Calculated properties

With RPBE on rescaled PBEsol geometries, we obtain for the Ru impurity on the (110) surface of cubic molybdenum (Im$\bar{3}$m, no. 229) (unreconstructed vicinal (5 4 $\bar{1}$) surface, steps along [1$\bar{1}$1], terrace width 11.5 Å, one Ru per 8.1 Å of step length, Ru adatom at a terrace site) a local magnetic moment on Ru of 0.0 Bohr magnetons. Calculations on the Ru impurity on the (111) surface of cubic copper (Fm$\bar{3}$m, no. 225) (unreconstructed vicinal (557), A-type steps, 12.4 Å terraces, Ru substituting for a surface-layer Cu atom at the step foot, one per 7.6 Å of step length) with RPBE on rescaled PBEsol geometries yield a local magnetic moment on Ru of 0.0 Bohr magnetons.